DFT results

Within r2SCAN+rVV10, Sc-V co-doped m-HfO2 (P21/c), 9.38 cat% Sc and 9.38 cat% V (zero stress, one Hf26Sc3V3O64 special quasirandom structure (SQS)) is found to have a mean Born effective charge on Sc atoms of 3.92 e, a mean Born effective charge on Hf atoms of 5.23 e, a mean Born effective charge on V atoms of 5.61 e and a mean Born effective charge on O atoms of -2.57 e.
Within rev-vdW-DF2, SiH3SiHSiH3 adsorbed on Si-terminated IrSi(011) (b < a < c) precovered with 7.6 Si nm⁻² (supercell area of 1.57 nm²) (remark: this method missed its lab check on clean surfaces; an adsorbate has partly split; an adsorbed state may be short-lived) is found to have a coverage-induced change in adsorption energy from the clean surface (positive if weaker) of 1.09 eV.
Cl migration by the interstitial mechanism in Ni2Si in Pnma was studied in DFT-r2SCAN (remark: not checked against measurements; the small cell strains the interstitial, raising its energy; the small cell strains the saddle, raising its energy; an unconverged hop may be higher), where its E_m along [010] (no ZPE) equals 0.60 eV and its E_m along [010] (with ZPE) equals 0.60 eV.
IrCl(CO)3* → Ir(CO)3* + Cl* on Ir(111) already carrying 7.8 × 10¹⁴ Si adatoms/cm² (supercell area of 1.03 nm²) was studied in harmonic transition-state theory on rev-vdW-DF2 (remark: this method missed its lab check on clean surfaces' barriers; the surface itself rearranges; may be too fast, as any rise to the separated fragments isn't counted), where its log10 of the reaction probability per gas-surface collision at 300 °C equals 0.0.
Within r2SCAN+rVV10, adsorbed Mg cluster of size n = 6 on Ru(0001) (lowest-energy flat-lying configuration) (remark: the program warned about an electronic state) is found to have a minimum Mg–Mg distance within the cluster of 3.04 angstrom, a min. distance to a surface ruthenium atom of 2.56 angstrom, a Q_Bader of the cluster of 6.56 e, a net spin magnetization of the cluster by Hirshfeld partitioning of 0.0 μB and a binding energy of the cluster to the surface, relative to the free cluster in the same frozen geometry (positive if bound) of 13.47 eV.
Within DD-PBE0 on HSE06 geometries, substitutional Au (AuC) in carbon (C) in #227 (+2 charge state, S = 1/2, near-C3v symmetry) is found to have a N↑ − N↓ summed over all Au atoms of 0.16 electrons and a N↑ − N↓ summed over all C atoms of 0.84 electrons.
Within HSE06 ΔSCF on r2SCAN+rVV10 geometries, a surface Hf atom (bonded to 6 O, and to O of the adsorbate; 1.6 Å below the adsorbate-free surface's top heavy atom) beside intact adsorbed RuCpEt(CO)2 on hydroxylated monoclinic HfO2(-111), with 2.3 terminal OH and 2.3 bridging OH per nm² (coverage 0.76 per nm²) (remark: its lab check passed, but had no case like this; less sure for a transition metal in a compound) is found to have a Hf 4f7/2 relative binding energy (substrate line set to zero) of 0.34 eV.
interstitial F in amorphous Ga-Zn oxide (Ga:Zn = 1:2) (at a site where it rests at charge -1 as a fluoride ion, with F bonded to Zn at 2.06 Å, Zn at 2.12 Å, Zn at 2.12 Å, Fermi level at the conduction band minimum, against ½F2) was studied in HSE06 (relaxed in HSE06) (remark: a learned potential made the glass; not checked against measurements; one site in one model), where its E_form, charge state -1 equals -3.69 eV.
An ordered monolayer of the thiol C6HF5S (R-SH → RS* + H*, R = pentafluorophenyl, H* on a surface anion) on bare (101)-oriented anatase TiO2 substrate (grafting density 3.45 molecules/nm², 2 per simulation cell) was studied in rev-vdW-DF2 (remark: this kind of calculation missed its lab check; such changes were mostly too negative), where its change in work function after coating, taken as the vacuum-level step with band bending neglected equals 0.81 eV.
Cl_O in a-InGaZnO4 (cooling rate 270 K/ps) (O site originally coordinated by two Zn (1.87, 1.98 Å) and two In (2.08, 2.22 Å), Fermi level at the CBM, relative to ½Cl2 and ½O2) was studied in DFT-HSE06 (remark: a learned potential made the glass; not checked against measurements; one site in one model; includes a lasting rearrangement of the glass), where its E_form, charge state +1 equals 0.89 eV.
Within DFT-r2SCAN, boron trapped by the silicon vacancy in pentatitanium trisilicide (Ti5Si3) in #193 (B coordination: 9 Ti, incl. E_f(V_Si) vs. elemental Si, B source: B2H6, H2 released) (remark: not checked against measurements) is found to have a dissolution energy neglecting zero-point vibrations of 1.36 eV and a dissolution energy including zero-point vibrational energy of 0.99 eV.
Substitutional As neighboring interstitial N (As_Si–N_i) in silicon (Si) (spin-polarized, total moment 1 μB at charge state +1 and 0 μB at charge state 0) was studied in DFT-r2SCAN (remark: one charge is never the lowest (negative U); one charge would lose its carrier to a band; from an extrapolated curve; such barriers missed their lab check, and real ones can be far lower), where its Marcus activation energy for electron capture by the defect in charge state +1 equals 0.26 eV and its hole capture barrier from Marcus theory (initial charge state 0) equals 0.14 eV.
F at the fcc Cu Σ17(410)[001] symmetric tilt grain boundary (solute coverage of one atom per 0.79 nm²) was studied in DFT-r2SCAN (remark: not checked against measurements), where its solute segregation energy at the fracture surface, lowest-energy site of both surfaces, relative to a substitutional site in bulk Cu (negative means attraction to the surface) equals -2.79 eV.
the reaction MoO2(acac)2* → MoO(acac)2* + O* on Mo(321) precovered with 5.4 CO per nm² (1.67 nm² cell, acac: acetylacetonate) was studied in harmonic transition-state theory on optB88-vdW//rev-vdW-DF2 (remark: the same calculation in rev-vdW-DF2 missed its lab check on clean surfaces' barriers; the surface itself rearranges; the layer rearranges into a higher form than its reference, and a lower one may exist; may be too fast, as any rise to the separated fragments isn't counted), where its log10 k_f(200 °C) in s⁻¹ equals 8.1, its log10 k_f(300 °C) in s⁻¹ equals 9.1, its log10 k_f(400 °C) in s⁻¹ equals 9.8 and its log10 of the reactive sticking coefficient at 300 °C, neglecting site blocking by the layer equals 0.0.
An O atom (bonded to 4 In; 2.92 Å from the defect) at an O vacancy holding one H (charge -1; as H on metal; the missing O was bonded to 3 In; nearest metals In at 1.8 Å, In at 2.2 Å, In at 2.2 Å, In at 2.9 Å and In at 3.6 Å) in amorphous indium gallium zinc oxide with an atomic ratio of In:Ga:Zn = 10:1:1 was studied in HSE06 on r2SCAN geometries (remark: such values missed their lab check; a learned potential made the glass; it may ionize in a larger cell; metals trap two of the electrons, and in HSE06 such forms are almost never as stable as charge +1), where its electric quadrupole coupling constant C_Q of the O-17 nucleus equals 3.13 MHz.
An O atom (bonded to 2 In and 1 Ga at 1.84 to 2.14 Å) in amorphous indium gallium zinc oxide with an atomic ratio of In:Ga:Zn = 1:2:1 (undefected host, quenched structure no. 8) was studied in HSE06 on r2SCAN geometries (remark: such values missed their lab check; a learned potential made the glass), where its electric quadrupole coupling constant C_Q of the O-17 nucleus equals 4.76 MHz.